First-principles data

Formula & Symmetry & Case & Method & Remark & ΔHf [eV per atom] \\
\hline
Sn2SSe & R-3m, #166 & ordering with R-3m symmetry, 38% of pairs unlike & PET-OMAD-S (machine-learned potential) & - & -0.5 \\
RbLiSO & P3m1, #156 & - & revPBE & doubtful: it includes the strain energy of another functional's geometry & -0.9 \\